When InScGaAlO6 [Cm] is calculated with HSE (remark: doubtful: it includes the strain energy of another functional's geometry), the E_mix (ref. InGa2AlO6 and InSc2AlO6, both Cm) is -65.64 meV per atom.